DFT results

Calculations on the (11-20) surface of Cd5S2SeTe2 in R3m (4.3 Å film) with DFT (PBEsol) yield a nearest-neighbor distance averaged over all atoms of 2.566 Å, a film thickness t from the outermost nuclear positions of 3.136 Å and a shortest interatomic distance of 2.446 Å. With PBE+D3(BJ), we obtain for a two-dimensional crystal of GaInSeTe in R3m, No. 160 (3 layers thick) a nearest-neighbor distance averaged over all atoms of 2.635 Å, a thickness between the outermost atoms of 21.78 Å and a mean interlayer distance of 8.277 Å. Calculations on C2SiZr(11-20) surface in P6_3mc, No. 186 (thickness t = 5.0 Å) with DFT (PBE) yield a nearest-neighbor distance averaged over all atoms of 1.925 Å, a film thickness t from the outermost nuclear positions of 3.557 Å and a shortest interatomic distance of 1.797 Å. Calculations on a (001) slab of rubidium fluoride (RbF) in Fm-3m, No. 225 (thickness t = 8.2 Å) with DFT-LDA yield a nearest-neighbor distance averaged over all atoms of 2.711 Å, a film thickness t from the outermost nuclear positions of 5.457 Å and a shortest interatomic distance of 2.693 Å. With rVV10, we obtain for a sheet of GeBiSbTe4 in R3m (2 layers) a nearest-neighbor distance averaged over all atoms of 3.041 Å, a thickness between the outermost atoms of 25.56 Å and a mean interlayer distance of 14.20 Å. With DFT (PBE), we obtain for GeLaPt2Si(100) surface in P4/nmm, No. 129 (thickness t = 4.4 Å) a nearest-neighbor distance averaged over all atoms of 2.559 Å, a film thickness t from the outermost nuclear positions of 2.798 Å and a shortest interatomic distance of 2.455 Å. With DFT (PBEsol), we obtain for the (100) surface of rutile VO2 in P42/mnm (4.6 Å film) (remark: doubtful) a nearest-neighbor distance averaged over all atoms of 1.775 Å, a film thickness t from the outermost nuclear positions of 4.215 Å and a shortest interatomic distance of 1.772 Å. Calculations on a film with its surfaces parallel to the (0001) planes of Mg3Sn (t ≈ 13 Å, outermost Mg atoms replaced with Zn) with DFT (PBEsol) yield a nearest-neighbor distance averaged over all atoms of 2.900 Å, a thickness between the outermost atoms of 10.32 Å and a distance from a substituted site to the nearest host atom in the film of 2.939 Å. With DFT (PBE), we obtain for C6Si5Sn(10-10) surface in P31m, No. 157 (thickness t = 9.5 Å) a nearest-neighbor distance averaged over all atoms of 1.864 Å, a film thickness t from the outermost nuclear positions of 8.405 Å and a shortest interatomic distance of 1.766 Å. With DFT (PBEsol), we obtain for the (100) surface of CeZnSbO in P4/nmm (8.2 Å film) a nearest-neighbor distance averaged over all atoms of 2.417 Å, a film thickness t from the outermost nuclear positions of 6.702 Å and a shortest interatomic distance of 2.166 Å. Calculations on a (10-10) slab of yuanjiangite (AuSn) (thickness t = 7.6 Å) with DFT (PBE) yield a nearest-neighbor distance averaged over all atoms of 2.830 Å, a film thickness t from the outermost nuclear positions of 5.861 Å and a shortest interatomic distance of 2.828 Å. Calculations on AuInSn2(110) surface in P4/mmm, No. 123 (thickness t = 9.7 Å) with DFT (PBEsol) yield a nearest-neighbor distance averaged over all atoms of 2.987 Å, a film thickness t from the outermost nuclear positions of 7.392 Å and a shortest interatomic distance of 2.875 Å. With DFT (PBE), we obtain for a film with its surfaces parallel to the (11-20) planes of ordered InP0.5Sb0.5 (around 8 Å in thickness, indices relative to the ordered structure's axes, outermost P exchanged for N) a nearest-neighbor distance averaged over all atoms of 2.428 Å, a thickness between the outermost atoms of 6.928 Å and a distance from a substituted site to the nearest host atom in the film of 2.182 Å. With DFT (PBEsol), we obtain for FeRuV2(110) surface in P4/mmm, No. 123 (thickness t = 8.3 Å) a nearest-neighbor distance averaged over all atoms of 2.413 Å, a film thickness t from the outermost nuclear positions of 6.270 Å and a shortest interatomic distance of 2.260 Å. With DFT (PBEsol), we obtain for FeNbZn2(110) surface in P4/mmm, No. 123 (thickness t = 7.7 Å) a nearest-neighbor distance averaged over all atoms of 2.540 Å, a film thickness t from the outermost nuclear positions of 5.849 Å and a shortest interatomic distance of 2.439 Å. With PBE+D3(BJ), we obtain for a two-dimensional crystal of ClRe3Se4 in P-1, No. 2 (2 layers thick) a nearest-neighbor distance averaged over all atoms of 2.483 Å, a thickness between the outermost atoms of 16.02 Å and a mean interlayer distance of 8.053 Å.